Computed values

According to r²SCAN+D3(BJ), HgAl$_{2}$S$_{4}$ [I$\bar{4}$] (remark: doubtful: it includes the strain energy of another functional's geometry) has an enthalpy of formation of -1.06 eV atom⁻¹.
At the rev-vdW-DF2 level, WTeSe [P63mc] shows an enthalpy of formation of -0.26 eV atom⁻¹.
When CdGeAs2 (I-42d) is measured, the formation enthalpy is -64.8 kJ/mol. At the DFT-PBE level, chalcopyrite CdGeAs2 [I-42d] shows an enthalpy of formation of -0.10 eV atom⁻¹.
According to DFT (LDA), a sheet of Al2SeS (remark: doubtful: it includes the strain energy of another functional's geometry) has an enthalpy of formation of -0.82 eV atom⁻¹.
At the PET-MAD-S 1.6 (machine-learned potential) level, YNbN$_{2}$S [P$\bar{6}$m2] shows an enthalpy of formation of -1.65 eV atom⁻¹.
As measured, Li2SeO3 (phase not stated) has a formation enthalpy of -1031.8 kJ/mol (298 K, solution calorimetry). According to DFT (LDA), Li2SeO3 [Cc] (remark: doubtful) has an enthalpy of formation of -1.82 eV atom⁻¹.
At the DFT-PBE level, La$_{2}$AlGaO$_{6}$ [P4/mmm] (periodic 1/1 multilayer) (remark: doubtful: it includes the strain energy of another functional's geometry) shows an enthalpy of formation of -2.91 eV atom⁻¹.
According to PET-OMAD-S+D3(BJ) (machine-learned potential), a two-dimensional (2D) nanosheet of gallium monosulfide has an enthalpy of formation of -0.66 eV atom⁻¹.
According to DFT-PBE, NaAgCl$_{2}$ [P4/mmm] (periodic 1/1 multilayer) (remark: doubtful: it includes the strain energy of another functional's geometry) has an enthalpy of formation of -1.34 eV atom⁻¹.
At the DFT-PBEsol level, Ti$_{2}$CoCu [P4/nmm] (remark: doubtful: it includes the strain energy of another functional's geometry) shows an enthalpy of formation of -0.13 eV atom⁻¹.
At the SevenNet-0 (machine-learned potential) level, TaSbNb$_{2}$C$_{2}$S$_{2}$ [Pmm2] (periodic 1/1 multilayer) (remark: doubtful: it relaxed to a cell whose proportions differ from the given one's by over 8%) shows an enthalpy of formation of -0.31 eV atom⁻¹.
At the DFT (LDA) level, TaVNb2N4 [Pmm2] (1 + 1 superlattice) shows an enthalpy of formation of -1.55 eV atom⁻¹.
At the PBEsol+D3(BJ) level, Li$_{2}$CuHgSb$_{2}$ [P3m1] (periodic 2/2 multilayer) (remark: doubtful: it includes the strain energy of another functional's geometry) shows an enthalpy of formation of -0.29 eV atom⁻¹.
At the DFT-PBEsol level, TaNbN2 [P321] shows an enthalpy of formation of -1.35 eV atom⁻¹.
According to DFT-PBE, CoNiAsP [P-3m1] (2 + 2 superlattice) has an enthalpy of formation of -0.35 eV atom⁻¹.
At the DFT-PBEsol level, PdRuFe$_{4}$ [Cmmm] (periodic 1/1 multilayer) (remark: doubtful: it includes the strain energy of another functional's geometry) shows an enthalpy of formation of 0.15 eV atom⁻¹.
At the DFT-PBEsol level, Sc$_{2}$GaN$_{3}$ [I4/mmm] shows an enthalpy of formation of -1.40 eV atom⁻¹.
According to SevenNet-l3i5+D3(BJ) (machine-learned potential), TiSnSe4 [P3m1] has an enthalpy of formation of -0.71 eV atom⁻¹.
At the r²SCAN+D3(BJ) level, AlInB$_{2}$Sb$_{4}$ [P$\bar{4}$m2] (periodic 1/1 multilayer) (remark: doubtful: it includes the strain energy of another functional's geometry) shows an enthalpy of formation of 0.27 eV atom⁻¹.
According to DFT (r2SCAN), NbCr2RuCN [Pm] (2 + 2 superlattice) (remark: doubtful: it includes the strain energy of another functional's geometry) has an enthalpy of formation of -0.07 eV atom⁻¹.
At the r²SCAN+D3(BJ) level, In$_{2}$AlGaO$_{6}$ [R3] (periodic 2/2 multilayer) (remark: doubtful: it includes the strain energy of another functional's geometry) shows an enthalpy of formation of -2.29 eV atom⁻¹.
According to DFT-PBE, Cd$_{2}$MnNiO$_{4}$ [P3m1] (periodic 2/2 multilayer) (remark: not the ground state; doubtful: it includes the strain energy of another functional's geometry) has an enthalpy of formation of -0.86 eV atom⁻¹.
At the revTPSS level, TaVCN [Pmm2] (periodic 2/2 multilayer) (remark: doubtful: it includes the strain energy of another functional's geometry) shows an enthalpy of formation of -0.72 eV atom⁻¹.
At the SCAN level, WMoSe2S2 [P3m1] (4 + 4 superlattice) (remark: doubtful: it includes the strain energy of another functional's geometry) shows an enthalpy of formation of -0.74 eV atom⁻¹.
According to AM05, LiAsSe$_{2}$ [Cm] (remark: doubtful: it includes the strain energy of another functional's geometry) has an enthalpy of formation of -0.55 eV atom⁻¹.
According to PET-OMat-S (machine-learned potential), TaNbGa$_{6}$ [Cmme] (periodic 2/2 multilayer) has an enthalpy of formation of -0.23 eV atom⁻¹.
At the DFT-PBE level, FeCoB$_{2}$ [Pbcm] (periodic 2/2 multilayer) (remark: not the ground state) shows an enthalpy of formation of -0.36 eV atom⁻¹.
According to DFT (LDA), CdMnS$_{2}$ [P3m1] has an enthalpy of formation of -0.49 eV atom⁻¹.
At the SevenNet-0 (machine-learned potential) level, Pd2Ni2SeSTe2 [P3m1] (2 + 2 superlattice) (remark: doubtful: it relaxed to a cell whose proportions differ from the given one's by over 8%) shows an enthalpy of formation of -0.23 eV atom⁻¹.
According to SCAN, Cd$_{2}$SSe [P$\bar{4}$m2] (remark: doubtful: it includes the strain energy of another functional's geometry) has an enthalpy of formation of -0.73 eV atom⁻¹.
At the PET-OMat-S (machine-learned potential) level, PrTaTe [P4/nmm] shows an enthalpy of formation of -0.47 eV atom⁻¹.
At the TPSS level, KGeSb [P63mc] shows an enthalpy of formation of -0.28 eV atom⁻¹.